Formula  Space group  Case  Functional  Result
Cd4Zn2Se5Te  P3m1  at 1.5 GPa  hybrid DFT (HSE06)  theoretical minimum direct band gap 0.783 eV
hexagonal Ta4SnC2P  No. 187  -  MS-B86bl  average DOS within approximately ±0.2 eV of the Fermi level 0.388 states/eV per atom